DFT results

one-shot HSE06 on r2SCAN+rVV10 orbitals and geometries predicts that a freestanding (110)-oriented tetragonal ZrO2 (P42/nmc) thin film with a thickness of 8 cation layers (indexing cell: 3.6 × 3.6 × 5.2 Å, surface substitution: O → 2 F, count on each face: 2 per 26 Å² cell) (remark: not checked against measurements; it may have no barrier to the lower form; only metastable) has an E_surf (mean of both faces, relative to the crystal and free HF and H2O at 0 K) of -1.37 J m-2, an E_rel w.r.t. bulk monoclinic P21/c, HF(g) and H2O(g) at 0 K of -187.1 meV per cation, a ΔE_rxn per O exchanged for 2 F (clean-slab reference, HF consumed, H2O formed, negative if favored) of -2.531 eV and a change in ionization potential relative to the bare film (from the bulk VBM, averaged over both surfaces) of 0.08 eV. r2SCAN+rVV10//rev-vdW-DF2 predicts that the orthorhombic TiSi(111) surface (Pnma) (outer planes as cut: Si/Ti/Ti/Si at depths of 0.0/0.3/0.5/0.8 Å, axes: 6.5 × 3.6 × 5.0 Å) (remark: not checked against measurements) has an E_surf of 2.56 J m-2. LDA on r2SCAN+rVV10 geometries predicts that a free-standing (011) film of 12 cation layers cut from polar orthorhombic (Pca21) Hf0.5Zr0.5O2 (polar axis c, Hf and Zr in alternate planes, 1×2 cell, with 1 × (O²⁻ added on the positive face and O²⁻ taken off on the negative face) per 75 Å² cell) (remark: not checked against measurements) has an E_surf (mean of both faces) of 1.77 J m-2, an E_rel (reference: bulk monoclinic P21/c) of 388.2 meV per cation, an E_rel of the parent crystal (reference: bulk monoclinic P21/c) of 43.3 meV per cation and a vacuum level on the side the polarization points toward minus that on the opposite side of -0.03 eV. one-shot HSE06 on r2SCAN+rVV10 orbitals and geometries gives a freestanding (111)-oriented monoclinic HfO2 (P21/c) thin film with a thickness of 5 cation layers (+3% in-plane biaxial strain, unpassivated) (remark: not checked against measurements) an E_surf (mean of both faces, relative to the equally strained crystal) of 1.46 J m-2, an E_rel (ref. bulk m-phase, P21/c, at zero strain) of 521.9 meV per cation and a ΔE_bulk of the parent crystal at the same strain vs. the strain-free m-phase (P21/c) of 53.1 meV per cation. PBEsol on r2SCAN+rVV10 geometries predicts that a suspended 13-cation-layer-thick TiO2 membrane cut parallel to the (110) plane of anatase (I41/amd) (bare surfaces) (remark: not checked against measurements) has an E_surf (mean of both faces) of 1.20 J m-2 and a magnitude of the vacuum potential step across the slab of 0.01 eV. RPBE on rescaled PBEsol geometries gives the (223) surface of NiSi2 (fluorite structure, unreconstructed, terrace ending in a whole Si-Ni-Si layer, vicinal to (111), second lowest-energy edge termination in PBEsol at midway chemical potentials, whose least coordinated atom is Si with 5 neighbours, with 1 more Si atom per period than the crystal and its terraces would have) (remark: not checked against measurements) an E_surf (chemical potentials midway between the pure elements' limits) of 1.11 J m-2. r2SCAN+rVV10//rev-vdW-DF2 gives the cubic PtAl2(311) surface (Fm-3m) (outer planes as cut: Al/Al/Pt/Al at depths of 0.0/0.9/1.3/1.8 Å) (remark: not checked against measurements) an E_surf (at mid-range chemical potentials) of 1.71 J m-2. r2SCAN on r2SCAN+rVV10 geometries gives an isolated slab of 12 cation layers cleaved from bulk Fm-3m fluorite CeO2 parallel to (110) (bare surfaces) (remark: not checked against measurements) an E_surf (mean of both faces) of 1.22 J m-2, an energy relative to the bulk cubic (fluorite, Fm-3m) phase of 263.9 meV per cation and a magnitude of the vacuum potential step across the slab of 0.00 eV. r2SCAN+rVV10//rev-vdW-DF2 gives the (103) surface of ZrAl3 (I4/mmm) (outer planes as cut: Al/Al/Al/Al at depths of 0.0/0.4/0.8/1.2 Å, number 1 by rising energy of 2 such terminations, which differ deeper down, axes: 4.0 × 4.0 × 17.3 Å) (remark: not checked against measurements) an E_surf (at mid-range chemical potentials) of 1.76 J m-2. one-shot HSE06 on r2SCAN+rVV10 orbitals and geometries predicts that the 5-cation-layer free-standing (11-20) slab of hexagonal wurtzite GaN (P63mc) (bare surfaces) (remark: not checked against measurements) has an E_surf (mean of both faces) of 1.88 J m-2 and an excess energy over wurtzite bulk (P63mc) of 672.0 meV per cation. r2SCAN on r2SCAN+rVV10 geometries predicts that a free-standing (10-10) film of 6 cation layers cut from wurtzite (P63mc) AlN (2×1 cell, with 1 NH3 taken up on each face per 31 Å² cell) (remark: not checked against measurements) has an E_surf (mean of both faces, relative to the crystal and free NH3 at 0 K) of 1.14 J m-2, a relative energy (bulk P63mc wurtzite plus free NH3 at 0 K set to zero) of 182.6 meV per cation and an adsorption energy per NH3 relative to the bare film (negative if favorable) of -2.519 eV. r2SCAN+rVV10 on rescaled PBEsol geometries gives the cubic TiN(112) surface (Fm-3m) (miscut from nitrogen-terminated (111), not reconstructed, second most favorable edge in PBEsol at the middle of the chemical potential range, most undercoordinated atom Ti with 3 neighbors, 1.3 N atoms per period short of the bulk-plus-terrace count) (remark: not checked against measurements; a single point with large forces left, so relaxing it would change the energy; run without spin, though a magnetic state lies lower) an E_surf (chemical potentials midway between the pure elements' limits) of 3.32 J m-2. r2SCAN+rVV10//rev-vdW-DF2 gives the tetragonal VAl3(103) surface (I4/mmm) (outer planes as cut: Al/Al/Al/V at depths of 0.0/0.6/1.1/1.7 Å, axes: 3.8 × 3.8 × 8.3 Å) (remark: not checked against measurements) an E_surf (at mid-range chemical potentials) of 1.96 J m-2. rev-vdW-DF2 predicts that the orthorhombic Ni2Si(011) surface (Pnma) (outer planes as cut: Ni2/Ni2/Ni2/Ni2 at depths of 0.0/0.9/1.2/2.0 Å, axes: 5.0 × 3.7 × 7.0 Å) (remark: not checked against measurements) has an E_surf (at mid-range chemical potentials) of 3.25 J m-2, an E_surf (Si-poor limit) of 2.91 J m-2 and an E_surf (Si-rich limit) of 3.59 J m-2. r2SCAN+rVV10 gives a free-standing (110) film of 10 cation layers cut from rock salt (Fm-3m) MgO (2×2 cell, with 2 HF taken up on each face per 50 Å² cell) (remark: not checked against measurements) an E_surf (mean of both faces, relative to the crystal and free HF at 0 K) of 0.54 J m-2, an energy relative to the bulk rock salt (Fm-3m) phase and free HF at 0 K of 83.6 meV per cation and an adsorption energy per HF relative to the bare film (negative if favorable) of -3.348 eV. PBEsol on r2SCAN+rVV10 geometries predicts that a free-standing (100) film of 4 cation layers cut from body-centred tetragonal (P42/mnm) ZnO (orientation given in the axes of a 5.5 × 5.5 × 3.3 Å cell, both faces clean) (remark: not checked against measurements) has an E_surf (mean of both faces) of 0.67 J m-2, an excess energy over wurtzite bulk (P63mc) of 249.7 meV per cation, an energy of the crystal that it was cut from relative to the bulk wurtzite (P63mc) phase of 61.9 meV per cation and a magnitude of the vacuum potential step across the slab of 0.01 eV. optB88-vdW//rev-vdW-DF2 gives the cubic CoSi(301) surface (P2_13) (outer planes as cut: Co/Si/Si/Si2 at depths of 0.0/0.3/0.4/0.6 Å) (remark: not checked against measurements) an E_surf (at mid-range chemical potentials) of 2.30 J m-2. PBEsol on r2SCAN+rVV10 geometries gives an unsupported 4-cation-layer slab model of the rutile (P42/mnm) SnO2 (110) surface (+2% in-plane biaxial strain, unpassivated) (remark: not checked against measurements) an E_surf (mean of both faces, relative to the equally strained crystal) of 1.13 J m-2, an energy relative to the bulk rutile (P42/mnm) phase without strain of 421.8 meV per cation, an energy of the equally strained crystal that it was cut from relative to the bulk rutile (P42/mnm) phase without strain of 26.6 meV per cation and a magnitude of the vacuum potential step across the slab of 0.00 eV. r2SCAN on r2SCAN+rVV10 geometries predicts that an unsupported 4-cation-layer slab model of the rutile (P42/mnm) GeO2 (110) surface (2×1 lateral supercell (A = 36 Å²), top and bottom surfaces each carrying 5 H2O) (remark: the same calculation in r2SCAN+rVV10 missed its lab check) has an E_surf (mean of both faces, relative to the crystal and free H2O at 0 K) of -0.93 J m-2 and an adsorption energy per H2O relative to the bare film (negative if favorable) of -0.933 eV. r2SCAN+rVV10 gives a free-standing (100) film of 6 cation layers cut from θ (C2/m) Al2O3 (indexed on a 11.8 × 2.9 × 5.6 Å cell, 2×1 cell, with 2 H2O taken up on each face per 33 Å² cell) (remark: this method missed its lab check) an E_surf (mean of both faces, relative to the crystal and free H2O at 0 K) of 0.13 J m-2 and an adsorption energy per H2O relative to the bare film (negative if favorable) of -0.885 eV. r2SCAN on r2SCAN+rVV10 geometries predicts that a freestanding 6-cation-layer (100) slab cleaved from bulk C2/m β-Ga2O3 (indices based on a 12.2 × 3.0 × 5.8 Å unit cell, 2×1 supercell, coverage of 2 H2O per 35 Å² on each side) (remark: the same calculation in r2SCAN+rVV10 missed its lab check) has an E_surf (mean of both faces, relative to the crystal and free H2O at 0 K) of 0.04 J m-2 and an adsorption energy per H2O relative to the bare film (negative if favorable) of -0.703 eV. optB88-vdW//rev-vdW-DF2 predicts that the (0001) surface of Ni2Al3 (P-3m1) (outer planes as cut: Ni/Al/Ni/Al at depths of 0.0/0.7/1.4/2.4 Å, axes: 4.0 × 4.0 × 4.9 Å) (remark: not checked against measurements) has an E_surf (at mid-range chemical potentials) of 2.73 J m-2. LDA on rescaled PBEsol geometries gives the CoSi2(335) surface (CaF₂ structure, non-reconstructed, cut off-axis from (111), complete Si–Co–Si sandwich atop each terrace, step-edge termination of minimum PBEsol energy midway between the Si-rich and Co-rich limits, fewest neighbors on Si (5), 1 more Si per edge repeat than bulk and terraces account for) (remark: not checked against measurements) an E_surf (chemical potentials midway between the pure elements' limits) of 2.06 J m-2. r2SCAN+rVV10 on rescaled PBEsol geometries gives the (501) surface of Rh (Fm-3m) (unreconstructed, vicinal to (100)) (remark: not checked against measurements) an E_surf of 3.15 J m-2.